Calculated properties

r2SCAN predicts that NbO$_4$Sc (I4$_1$md) (remark: without LO-TO splitting) has a highest phonon wavenumber at q = 0 (without LO–TO splitting) of 822 cm⁻¹.

r2SCAN+rVV10 predicts that SrGe5(P2Se6)3 (Pc) has a B$_0$ of 21 GPa.